DFT results

Formula  Case  Method  Remark  Free-surface minus interface segregation energy per solute atom (Rice-Wang, negative = embrittling), with the most stable site on either fracture surface [eV]
Cl at the Σ11 (113)[1-10] symmetric tilt grain boundary in fcc Ir  one solute atom per 0.86 nm²  RPBE  only its sign in r2SCAN was checked against measurements  -5.54